silver, slab cut parallel to the (0001) plane, thickness ≈ 14 Å, Ni substituted for the outermost Ag
functional: PW91
remark: doubtful
maximum local spin moment: 0.685 Bohr magnetons